DFT results

According to r2SCAN, BaMg₂Sn₂O₇ [I4/mmm, #139] has a shear modulus G of 97.3 GPa, a Young's modulus of 241 GPa, a ν of 0.24, a mass density of 6.01 g cm⁻³, a bulk modulus (K) of 154 GPa and an A^U of 0.03. According to r2SCAN, SmRhBi [Pnma, #62] has a shear modulus G of 33.3 GPa, a Young's modulus of 90.1 GPa, a ν of 0.35, a mass density of 11.1 g cm⁻³, a bulk modulus (K) of 101 GPa and an A^U of 0.65. At the r2SCAN level, triclinic europium borate shows a shear modulus G of 48.8 GPa, a Young's modulus of 126 GPa, a ν of 0.29, a mass density of 5.91 g cm⁻³, a bulk modulus (K) of 76.0 GPa and an A^U of 2.8. When CaCN2 (hexagonal, R-3m) is measured, the density is 2.29 g/cm³ (298 K). According to r2SCAN, calcium cyanamide (CaCN₂) [Pnma, #62] has a shear modulus G of 27.0 GPa, a Young's modulus of 71.3 GPa, a ν of 0.32, a mass density of 2.37 g cm⁻³, a bulk modulus (K) of 65.0 GPa and an A^U of 0.31. According to r2SCAN, Mn3Co [P4/mmm] has a shear modulus G of 72.0 GPa, a Young's modulus of 176 GPa, a ν of 0.22, a mass density of 7.19 g cm⁻³, a bulk modulus (K) of 105 GPa and an A^U of 2.4. At the r2SCAN level, MgGaF5 [Immm] shows a shear modulus G of 34.9 GPa, a Young's modulus of 94.1 GPa, a ν of 0.35, a mass density of 3.66 g cm⁻³, a bulk modulus (K) of 99.5 GPa and an A^U of 11. At the r2SCAN+rVV10 level, La6IrSe3S2 [C2/m] shows a shear modulus G of 35.8 GPa, a Young's modulus of 92.8 GPa, a ν of 0.30, a mass density of 6.77 g cm⁻³, a bulk modulus (K) of 75.5 GPa and an A^U of 0.97. In the lab, LiClO4·3H2O (P63mc) shows a density of 1.89 g/cm³. According to r2SCAN+rVV10, LiClO4·3H2O [P63mc] has a shear modulus G of 14.8 GPa, a Young's modulus of 37.4 GPa, a ν of 0.27, a mass density of 2.05 g cm⁻³, a bulk modulus (K) of 25.5 GPa and an A^U of 0.43. When Ag3AsO4 (P-43n) is measured, the density is 6.657 g/cm³ (298 K). At the r2SCAN level, silver arsenate (Ag₃AsO₄) [C2/c, #15] shows a shear modulus G of 13.7 GPa, a Young's modulus of 38.8 GPa, a ν of 0.41, a mass density of 6.54 g cm⁻³, a bulk modulus (K) of 66.5 GPa and an A^U of 1.3. According to r2SCAN, Hf₆CoGe₂ [P6̄2m, #189] has a shear modulus G of 69.7 GPa, a Young's modulus of 179 GPa, a ν of 0.28, a mass density of 12.5 g cm⁻³, a bulk modulus (K) of 138 GPa and an A^U of 0.71. At the r2SCAN level, Ti₄Ru₃Ir [Pmmm, #47] shows a shear modulus G of 112 GPa, a Young's modulus of 291 GPa, a ν of 0.29, a mass density of 9.84 g cm⁻³, a bulk modulus (K) of 234 GPa and an A^U of 0.16. According to r2SCAN, Sr₃In₁₁ [Immm, #71] has a shear modulus G of 12.5 GPa, a Young's modulus of 34.0 GPa, a ν of 0.36, a mass density of 6.36 g cm⁻³, a bulk modulus (K) of 39.9 GPa and an A^U of 0.29. At the r2SCAN level, BaRh2SnGe [I4mm] shows a shear modulus G of 37.3 GPa, a Young's modulus of 93.6 GPa, a ν of 0.25, a mass density of 7.74 g cm⁻³, a bulk modulus (K) of 55.2 GPa and an A^U of 1.5. According to r2SCAN, Sc5HfAl2 [Pbam] has a shear modulus G of 50.0 GPa, a Young's modulus of 121 GPa, a ν of 0.21, a mass density of 4.41 g cm⁻³, a bulk modulus (K) of 69.9 GPa and an A^U of 0.36. According to r2SCAN, Zn2MnSe3 [Cc] has a shear modulus G of 23.5 GPa, a Young's modulus of 62.5 GPa, a ν of 0.33, a mass density of 4.98 g cm⁻³, a bulk modulus (K) of 60.6 GPa and an A^U of 0.79. At the r2SCAN+rVV10 level, SrGeSe₂ [Pmc2₁, #26] shows a shear modulus G of 27.5 GPa, a Young's modulus of 68.0 GPa, a ν of 0.24, a mass density of 5.12 g cm⁻³, a bulk modulus (K) of 43.3 GPa and an A^U of 0.48. According to r2SCAN, Sc₄Pd₂CuZn [R3̄m, #166] has a shear modulus G of 39.3 GPa, a Young's modulus of 105 GPa, a ν of 0.33, a mass density of 6.08 g cm⁻³, a bulk modulus (K) of 105 GPa and an A^U of 0.13. At the r2SCAN+rVV10 level, K2GeAs2 [Ibam] shows a shear modulus G of 10.6 GPa, a Young's modulus of 27.7 GPa, a ν of 0.31, a mass density of 3.31 g cm⁻³, a bulk modulus (K) of 24.1 GPa and an A^U of 3.7. According to r2SCAN+rVV10, Y6BiSb2Te3 [C2/m] has a shear modulus G of 37.8 GPa, a Young's modulus of 95.0 GPa, a ν of 0.26, a mass density of 6.41 g cm⁻³, a bulk modulus (K) of 64.9 GPa and an A^U of 1.6. At the r2SCAN level, FeRh2Se4 [Cm] shows a shear modulus G of 40.0 GPa, a Young's modulus of 105 GPa, a ν of 0.31, a mass density of 7.47 g cm⁻³, a bulk modulus (K) of 91.7 GPa and an A^U of 0.24. At the r2SCAN level, K₂TeO₂F₄ [I4/m, #87] shows a shear modulus G of 8.2 GPa, a Young's modulus of 21.5 GPa, a ν of 0.30, a mass density of 3.39 g cm⁻³, a bulk modulus (K) of 18.3 GPa and an A^U of 0.10. According to r2SCAN+rVV10, La2ZnP [Cmcm] has a shear modulus G of 26.9 GPa, a Young's modulus of 70.1 GPa, a ν of 0.30, a mass density of 5.54 g cm⁻³, a bulk modulus (K) of 58.8 GPa and an A^U of 0.68. According to r2SCAN, NiAsF [P21] has a shear modulus G of 40.7 GPa, a Young's modulus of 107 GPa, a ν of 0.32, a mass density of 5.88 g cm⁻³, a bulk modulus (K) of 96.3 GPa and an A^U of 0.66. According to r2SCAN, Sr2Cu2CoO2S2 [I4/mmm] has a shear modulus G of 44.6 GPa, a Young's modulus of 115 GPa, a ν of 0.29, a mass density of 5.38 g cm⁻³, a bulk modulus (K) of 86.2 GPa and an A^U of 0.31. At the r2SCAN level, Co₃Al [Cmcm, #63] shows a shear modulus G of 105 GPa, a Young's modulus of 263 GPa, a ν of 0.25, a mass density of 7.44 g cm⁻³, a bulk modulus (K) of 178 GPa and an A^U of 1.1. According to r2SCAN, SrPt₃Al₂ [P6/mmm, #191] has a shear modulus G of 74.9 GPa, a Young's modulus of 191 GPa, a ν of 0.27, a mass density of 11 g cm⁻³, a bulk modulus (K) of 139 GPa and an A^U of 0.06. At the r2SCAN+rVV10 level, Ca3SbP [Pmmn] shows a shear modulus G of 29.1 GPa, a Young's modulus of 72.0 GPa, a ν of 0.24, a mass density of 3.17 g cm⁻³, a bulk modulus (K) of 45.0 GPa and an A^U of 0.34. According to r2SCAN, Hf4Fe3Ru [P4/mmm] has a shear modulus G of 90.3 GPa, a Young's modulus of 230 GPa, a ν of 0.27, a mass density of 12.9 g cm⁻³, a bulk modulus (K) of 170 GPa and an A^U of 0.40. According to r2SCAN, CaNi₄Ga [Cmmm, #65] has a shear modulus G of 66.2 GPa, a Young's modulus of 171 GPa, a ν of 0.29, a mass density of 6.87 g cm⁻³, a bulk modulus (K) of 134 GPa and an A^U of 0.24. At the r2SCAN level, SrLaIn [P63/mmc] shows a shear modulus G of 24.3 GPa, a Young's modulus of 59.3 GPa, a ν of 0.22, a mass density of 5.44 g cm⁻³, a bulk modulus (K) of 34.5 GPa and an A^U of 0.14. According to r2SCAN, NbVCo [Amm2] has a shear modulus G of 72.3 GPa, a Young's modulus of 193 GPa, a ν of 0.34, a mass density of 8.06 g cm⁻³, a bulk modulus (K) of 195 GPa and an A^U of 0.07. At the r2SCAN level, ScMgCu₂ [P6₃/mmc, #194] shows a shear modulus G of 36.7 GPa, a Young's modulus of 96.5 GPa, a ν of 0.31, a mass density of 4.93 g cm⁻³, a bulk modulus (K) of 86.2 GPa and an A^U of 0.11.